DFT results

Ag2UO4 (space group I4/mmm, No. 139) | SevenNet-0 (machine-learned potential) | wavenumber of the lowest-lying optical phonon at the Brillouin zone centre (negative if imaginary): -30.44 cm-1
PuGe3 (space group P4/mmm, No. 123) | PBEsol | volume per atom: 18 Å³ per atom